First-principles data

W substituting for Al at the coincidence interface of NiAl(110) with O-terminated α-quartz SiO2(0001), substituting for Al 1.2 Å from the interface plane, one solute atom per 1.74 nm², matched at 15:8 surface cells, rotated by 30°, SiO2 strained by 2.9% and 0.8%
functional: DFT (r2SCAN)
remark: not checked against measurements; an idealized interface, with no sites tried inside the SiO2; the partner has distorted
ΔE_seg from a substitutional site in bulk NiAl (negative = attractive): -0.45 eV

substitutional Ru on the Al sublattice at the NiAl(110)/bilayer graphene coincidence interface, solute replacing Al at its most compressed site, area per solute 1.04 nm², 9:20 surface unit-cell matching, misorientation 30°, graphene ε = 0.8% / -1.2%
functional: r2SCAN+rVV10
remark: not checked against measurements; an idealized interface, with no sites tried inside the graphene
ΔE_seg from a substitutional site in bulk NiAl (negative = attractive): -0.03 eV

titanium substituting for nickel at the coincidence interface of NiAl(110) with body-centered cubic tantalum (110), Γ = 1/0.70 atoms/nm², 2:3 interface supercell, twisted by 0°, Ta lattice strained 0.1% and 0.1%
functional: DFT (PBEsol)
remark: not checked against measurements; an idealized interface, with no sites tried inside the Ta
lowest segregation energy, referenced to a substitutional site in bulk NiAl (negative values favour segregation): -0.98 eV

Ru on an Al site at the Σ7 (321)[-111] symmetric tilt grain boundary of CsCl-structured NiAl, solute on the Al site 1.1 Å away from the interface plane, boundary area of 0.92 nm² per solute atom
functional: DFT (r2SCAN)
remark: not checked against measurements
ΔE_seg from a substitutional site in bulk NiAl (negative = attractive): -0.35 eV

Mo_Ni at the NiAl(110)//Ru(0001) CSL interface, substitutional Ni site, distance to interface 1.3 Å, area per solute atom 0.93 nm², surface unit cell ratio 8:15, rotation angle 30°, Ru strain -0.2% and -2.2%
functional: DFT (r2SCAN)
remark: not checked against measurements; an idealized interface, with no sites tried inside the Ru
ΔE_seg from a substitutional site in bulk NiAl (negative = attractive): -0.63 eV

Si substituting for Ni at the metastable form of the coincidence interface of NiAl(110) with N-terminated wurtzite AlN(000-1), solute on the most compressed Ni site, one per 0.93 nm², 8:11 cell match, 12.4° rotation, AlN strain 3.7% and -2.7%
functional: DFT (r2SCAN)
remark: not checked against measurements; an idealized interface, with no sites tried inside the AlN; the clean interface may be only metastable
ΔE_seg from a substitutional site in bulk NiAl (negative = attractive): -0.70 eV